Simulation summary

According to r2SCAN meta-GGA, chopinite trimagnesium phosphate has a square root of the a-axis mean-square displacement of O at 298 K of 0.083 angstrom, an rms displacement u_rms of O along [010] at T = 298 K of 0.076 angstrom and a root mean square atomic displacement (O, ∥ c, 298 K) of 0.081 angstrom.
At the r2SCAN meta-GGA level, β-magnesium arsenide shows a root mean square atomic displacement (Mg, ∥ c, 298 K) of 0.116 angstrom, an rms vibrational amplitude of magnesium in a direction perpendicular to c at 298 K of 0.118 angstrom, a root mean square atomic displacement (As, ∥ c, 298 K) of 0.094 angstrom and an rms vibrational amplitude of arsenic in a direction perpendicular to c at 298 K of 0.096 angstrom.
According to r²SCAN+U, SrMgV(PO4)2 (space group P-1) has a square root of the a-axis mean-square displacement of O at 298 K of 0.089 angstrom, an rms displacement u_rms of O along [010] at T = 298 K of 0.097 angstrom and a root mean square atomic displacement (O, ∥ c, 298 K) of 0.096 angstrom.
At the r2SCAN meta-GGA level, lithium zinc germanate (Li2ZnGeO4) (space group Pc, No. 7) shows a square root of the a-axis mean-square displacement of Li at 298 K of 0.107 angstrom, an rms displacement u_rms of Li along [010] at T = 298 K of 0.104 angstrom, a root mean square atomic displacement (Li, ∥ c, 298 K) of 0.104 angstrom, a square root of the a-axis mean-square displacement of Zn at 298 K of 0.088 angstrom, an rms displacement u_rms of Zn along [010] at T = 298 K of 0.081 angstrom and a root mean square atomic displacement (Zn, ∥ c, 298 K) of 0.088 angstrom.
At the r2SCAN meta-GGA level, buetschliite (K2Ca(CO3)2) shows a root mean square atomic displacement (K, ∥ c, 298 K) of 0.154 angstrom, an rms vibrational amplitude of potassium in a direction perpendicular to c at 298 K of 0.113 angstrom, a root mean square atomic displacement (Ca, ∥ c, 298 K) of 0.107 angstrom, an rms vibrational amplitude of calcium in a direction perpendicular to c at 298 K of 0.085 angstrom, a root mean square atomic displacement (C, ∥ c, 298 K) of 0.104 angstrom and an rms vibrational amplitude of carbon in a direction perpendicular to c at 298 K of 0.093 angstrom.
At the r²SCAN+U level, mullite-type NdMn2O5 shows a square root of the a-axis mean-square displacement of Nd at 298 K of 0.062 angstrom, an rms displacement u_rms of Nd along [010] at T = 298 K of 0.055 angstrom, a root mean square atomic displacement (Nd, ∥ c, 298 K) of 0.064 angstrom, a square root of the a-axis mean-square displacement of Mn at 298 K of 0.065 angstrom, an rms displacement u_rms of Mn along [010] at T = 298 K of 0.055 angstrom and a root mean square atomic displacement (Mn, ∥ c, 298 K) of 0.053 angstrom.
According to r2SCAN meta-GGA, intermetallic Nb5Ga3 (space group I4/mcm, No. 140) has a root mean square atomic displacement (Nb, ∥ c, 298 K) of 0.069 angstrom, an rms vibrational amplitude of niobium in a direction perpendicular to c at 298 K of 0.063 angstrom, a root mean square atomic displacement (Ga, ∥ c, 298 K) of 0.076 angstrom and an rms vibrational amplitude of gallium in a direction perpendicular to c at 298 K of 0.068 angstrom.
According to r²SCAN+U, AgCr(PO4)2 (space group P-1, No. 2) has a square root of the a-axis mean-square displacement of Ag at 298 K of 0.130 angstrom, an rms displacement u_rms of Ag along [010] at T = 298 K of 0.094 angstrom, a root mean square atomic displacement (Ag, ∥ c, 298 K) of 0.086 angstrom, a square root of the a-axis mean-square displacement of Cr at 298 K of 0.066 angstrom, an rms displacement u_rms of Cr along [010] at T = 298 K of 0.063 angstrom and a root mean square atomic displacement (Cr, ∥ c, 298 K) of 0.076 angstrom.
At the r²SCAN+U level, Sr2CoSi2O7 (space group P-421m) shows a root mean square atomic displacement (O, ∥ c, 298 K) of 0.088 angstrom and an rms vibrational amplitude of oxygen in a direction perpendicular to c at 298 K of 0.102 angstrom.
According to r2SCAN meta-GGA, Mg4AgZn (space group I422) has a root mean square atomic displacement (Mg, ∥ c, 298 K) of 0.116 angstrom, an rms vibrational amplitude of magnesium in a direction perpendicular to c at 298 K of 0.131 angstrom, a root mean square atomic displacement (Ag, ∥ c, 298 K) of 0.093 angstrom, an rms vibrational amplitude of silver in a direction perpendicular to c at 298 K of 0.116 angstrom, a root mean square atomic displacement (Zn, ∥ c, 298 K) of 0.093 angstrom and an rms vibrational amplitude of zinc in a direction perpendicular to c at 298 K of 0.121 angstrom.
At the r2SCAN meta-GGA level, MnCoGe (manganese cobalt germanide) (space group Pnma, No. 62) shows a square root of the a-axis mean-square displacement of Mn at 298 K of 0.084 angstrom, an rms displacement u_rms of Mn along [010] at T = 298 K of 0.083 angstrom, a root mean square atomic displacement (Mn, ∥ c, 298 K) of 0.085 angstrom, a square root of the a-axis mean-square displacement of Co at 298 K of 0.077 angstrom, an rms displacement u_rms of Co along [010] at T = 298 K of 0.070 angstrom and a root mean square atomic displacement (Co, ∥ c, 298 K) of 0.068 angstrom.
According to r²SCAN+U, Sr5Cr3O12F (space group P21) has a square root of the a-axis mean-square displacement of O at 298 K of 0.128 angstrom, an rms displacement u_rms of O along [010] at T = 298 K of 0.117 angstrom, a root mean square atomic displacement (O, ∥ c, 298 K) of 0.129 angstrom, a square root of the a-axis mean-square displacement of F at 298 K of 0.109 angstrom, an rms displacement u_rms of F along [010] at T = 298 K of 0.222 angstrom and a root mean square atomic displacement (F, ∥ c, 298 K) of 0.109 angstrom.
At the r2SCAN meta-GGA level, BaSc3(BO3)4 (space group R32, No. 155) shows a root mean square atomic displacement (Ba, ∥ c, 298 K) of 0.095 angstrom, an rms vibrational amplitude of barium in a direction perpendicular to c at 298 K of 0.088 angstrom, a root mean square atomic displacement (Sc, ∥ c, 298 K) of 0.082 angstrom, an rms vibrational amplitude of scandium in a direction perpendicular to c at 298 K of 0.073 angstrom, a root mean square atomic displacement (B, ∥ c, 298 K) of 0.087 angstrom and an rms vibrational amplitude of boron in a direction perpendicular to c at 298 K of 0.072 angstrom.
At the r²SCAN+U level, Ni2PdF6 (space group P-31m) shows a root mean square atomic displacement (Ni, ∥ c, 298 K) of 0.088 angstrom, an rms vibrational amplitude of nickel in a direction perpendicular to c at 298 K of 0.075 angstrom, a root mean square atomic displacement (Pd, ∥ c, 298 K) of 0.071 angstrom, an rms vibrational amplitude of palladium in a direction perpendicular to c at 298 K of 0.074 angstrom, a root mean square atomic displacement (F, ∥ c, 298 K) of 0.107 angstrom and an rms vibrational amplitude of fluorine in a direction perpendicular to c at 298 K of 0.097 angstrom.
At the r²SCAN+U level, GaAl2VO6 (gallium aluminum vanadium oxide) (space group R3, No. 146) shows a root mean square atomic displacement (Ga, ∥ c, 298 K) of 0.060 angstrom, an rms vibrational amplitude of gallium in a direction perpendicular to c at 298 K of 0.056 angstrom, a root mean square atomic displacement (Al, ∥ c, 298 K) of 0.060 angstrom, an rms vibrational amplitude of aluminum in a direction perpendicular to c at 298 K of 0.057 angstrom, a root mean square atomic displacement (V, ∥ c, 298 K) of 0.058 angstrom and an rms vibrational amplitude of vanadium in a direction perpendicular to c at 298 K of 0.053 angstrom.
According to r²SCAN+U, CaCoF6 (space group R-3) has a root mean square atomic displacement (Ca, ∥ c, 298 K) of 0.122 angstrom, an rms vibrational amplitude of calcium in a direction perpendicular to c at 298 K of 0.136 angstrom, a root mean square atomic displacement (Co, ∥ c, 298 K) of 0.098 angstrom, an rms vibrational amplitude of cobalt in a direction perpendicular to c at 298 K of 0.113 angstrom, a root mean square atomic displacement (F, ∥ c, 298 K) of 0.156 angstrom and an rms vibrational amplitude of fluorine in a direction perpendicular to c at 298 K of 0.157 angstrom.
At the r2SCAN meta-GGA level, Pb2OF2 (space group P42/nmc) shows a root mean square atomic displacement (Pb, ∥ c, 298 K) of 0.107 angstrom, an rms vibrational amplitude of lead in a direction perpendicular to c at 298 K of 0.107 angstrom, a root mean square atomic displacement (O, ∥ c, 298 K) of 0.097 angstrom, an rms vibrational amplitude of oxygen in a direction perpendicular to c at 298 K of 0.118 angstrom, a root mean square atomic displacement (F, ∥ c, 298 K) of 0.156 angstrom and an rms vibrational amplitude of fluorine in a direction perpendicular to c at 298 K of 0.151 angstrom.
According to r2SCAN meta-GGA, CaAg2F8 (calcium silver fluoride) (space group P4/mcc, No. 124) has a root mean square atomic displacement (Ag, ∥ c, 298 K) of 0.122 angstrom, an rms vibrational amplitude of silver in a direction perpendicular to c at 298 K of 0.103 angstrom, a root mean square atomic displacement (Ca, ∥ c, 298 K) of 0.095 angstrom, an rms vibrational amplitude of calcium in a direction perpendicular to c at 298 K of 0.115 angstrom, a root mean square atomic displacement (F, ∥ c, 298 K) of 0.174 angstrom and an rms vibrational amplitude of fluorine in a direction perpendicular to c at 298 K of 0.153 angstrom.
According to r2SCAN meta-GGA, W5Ge3 (tungsten germanide) (space group I4/mcm, No. 140) has a root mean square atomic displacement (W, ∥ c, 298 K) of 0.067 angstrom, an rms vibrational amplitude of tungsten in a direction perpendicular to c at 298 K of 0.061 angstrom, a root mean square atomic displacement (Ge, ∥ c, 298 K) of 0.078 angstrom and an rms vibrational amplitude of germanium in a direction perpendicular to c at 298 K of 0.061 angstrom.
At the r²SCAN+rVV10 level, Cs2Ga2As2O (space group C2/m) shows a square root of the a-axis mean-square displacement of Cs at 298 K of 0.112 angstrom, an rms displacement u_rms of Cs along [010] at T = 298 K of 0.133 angstrom, a root mean square atomic displacement (Cs, ∥ c, 298 K) of 0.129 angstrom, a square root of the a-axis mean-square displacement of Ga at 298 K of 0.081 angstrom, an rms displacement u_rms of Ga along [010] at T = 298 K of 0.098 angstrom and a root mean square atomic displacement (Ga, ∥ c, 298 K) of 0.102 angstrom.
At the r²SCAN+U level, Ca3MnO4 (calcium manganese oxide) (space group C2/m, No. 12) shows a square root of the a-axis mean-square displacement of O at 298 K of 0.078 angstrom, an rms displacement u_rms of O along [010] at T = 298 K of 0.079 angstrom and a root mean square atomic displacement (O, ∥ c, 298 K) of 0.079 angstrom.
According to r²SCAN+U, 1:2 ordered perovskite barium cobalt niobate has a root mean square atomic displacement (O, ∥ c, 298 K) of 0.085 angstrom and an rms vibrational amplitude of oxygen in a direction perpendicular to c at 298 K of 0.085 angstrom.
According to r2SCAN meta-GGA, Ru5Si3 (ruthenium silicide) (space group Pbam, No. 55) has a square root of the a-axis mean-square displacement of Ru at 298 K of 0.062 angstrom, an rms displacement u_rms of Ru along [010] at T = 298 K of 0.064 angstrom, a root mean square atomic displacement (Ru, ∥ c, 298 K) of 0.064 angstrom, a square root of the a-axis mean-square displacement of Si at 298 K of 0.090 angstrom, an rms displacement u_rms of Si along [010] at T = 298 K of 0.077 angstrom and a root mean square atomic displacement (Si, ∥ c, 298 K) of 0.065 angstrom.
According to r2SCAN meta-GGA, In3O2F5 (space group Pnma, No. 62) has a square root of the a-axis mean-square displacement of In at 298 K of 0.063 angstrom, an rms displacement u_rms of In along [010] at T = 298 K of 0.074 angstrom, a root mean square atomic displacement (In, ∥ c, 298 K) of 0.066 angstrom, a square root of the a-axis mean-square displacement of O at 298 K of 0.069 angstrom, an rms displacement u_rms of O along [010] at T = 298 K of 0.078 angstrom and a root mean square atomic displacement (O, ∥ c, 298 K) of 0.076 angstrom.
At the r2SCAN meta-GGA level, conichalcite (calcium copper arsenate hydroxide) shows a square root of the a-axis mean-square displacement of Ca at 298 K of 0.090 angstrom, an rms displacement u_rms of Ca along [010] at T = 298 K of 0.088 angstrom, a root mean square atomic displacement (Ca, ∥ c, 298 K) of 0.083 angstrom, a square root of the a-axis mean-square displacement of Cu at 298 K of 0.069 angstrom, an rms displacement u_rms of Cu along [010] at T = 298 K of 0.082 angstrom and a root mean square atomic displacement (Cu, ∥ c, 298 K) of 0.099 angstrom.
According to r2SCAN meta-GGA, epsilon-Ag3Sn has a square root of the a-axis mean-square displacement of Ag at 298 K of 0.113 angstrom, an rms displacement u_rms of Ag along [010] at T = 298 K of 0.121 angstrom, a root mean square atomic displacement (Ag, ∥ c, 298 K) of 0.123 angstrom, a square root of the a-axis mean-square displacement of Sn at 298 K of 0.099 angstrom, an rms displacement u_rms of Sn along [010] at T = 298 K of 0.104 angstrom and a root mean square atomic displacement (Sn, ∥ c, 298 K) of 0.110 angstrom.
At the r²SCAN+U level, BaMo2(P2O7)2 (space group C2/c, No. 15) shows a square root of the a-axis mean-square displacement of Ba at 298 K of 0.085 angstrom, an rms displacement u_rms of Ba along [010] at T = 298 K of 0.115 angstrom, a root mean square atomic displacement (Ba, ∥ c, 298 K) of 0.199 angstrom, a square root of the a-axis mean-square displacement of Mo at 298 K of 0.064 angstrom, an rms displacement u_rms of Mo along [010] at T = 298 K of 0.067 angstrom and a root mean square atomic displacement (Mo, ∥ c, 298 K) of 0.069 angstrom.
At the r²SCAN+rVV10 level, LaO(NO3) (space group Pcca) shows a square root of the a-axis mean-square displacement of O at 298 K of 0.136 angstrom, an rms displacement u_rms of O along [010] at T = 298 K of 0.127 angstrom and a root mean square atomic displacement (O, ∥ c, 298 K) of 0.141 angstrom.
At the r2SCAN meta-GGA level, aluminium tantalate (AlTaO4) (space group I41/a, No. 88) shows a root mean square atomic displacement (Al, ∥ c, 298 K) of 0.078 angstrom, an rms vibrational amplitude of aluminum in a direction perpendicular to c at 298 K of 0.058 angstrom, a root mean square atomic displacement (Ta, ∥ c, 298 K) of 0.049 angstrom, an rms vibrational amplitude of tantalum in a direction perpendicular to c at 298 K of 0.055 angstrom, a root mean square atomic displacement (O, ∥ c, 298 K) of 0.069 angstrom and an rms vibrational amplitude of oxygen in a direction perpendicular to c at 298 K of 0.071 angstrom.
At the r2SCAN meta-GGA level, Ba3LaIrO6 (barium lanthanum iridium oxide) (space group R-3c, No. 167) shows a root mean square atomic displacement (O, ∥ c, 298 K) of 0.083 angstrom and an rms vibrational amplitude of oxygen in a direction perpendicular to c at 298 K of 0.093 angstrom.
According to r2SCAN meta-GGA, intermetallic EuGaSn (space group P63/mmc, No. 194) has a root mean square atomic displacement (Eu, ∥ c, 298 K) of 0.104 angstrom, an rms vibrational amplitude of europium in a direction perpendicular to c at 298 K of 0.108 angstrom, a root mean square atomic displacement (Ga, ∥ c, 298 K) of 0.141 angstrom, an rms vibrational amplitude of gallium in a direction perpendicular to c at 298 K of 0.094 angstrom, a root mean square atomic displacement (Sn, ∥ c, 298 K) of 0.108 angstrom and an rms vibrational amplitude of tin in a direction perpendicular to c at 298 K of 0.095 angstrom.
According to r2SCAN meta-GGA, MnInAlS4 (manganese indium aluminum sulfide) (space group I-4, No. 82) has a root mean square atomic displacement (Mn, ∥ c, 298 K) of 0.124 angstrom, an rms vibrational amplitude of manganese in a direction perpendicular to c at 298 K of 0.110 angstrom, a root mean square atomic displacement (In, ∥ c, 298 K) of 0.099 angstrom, an rms vibrational amplitude of indium in a direction perpendicular to c at 298 K of 0.114 angstrom, a root mean square atomic displacement (Al, ∥ c, 298 K) of 0.101 angstrom and an rms vibrational amplitude of aluminum in a direction perpendicular to c at 298 K of 0.099 angstrom.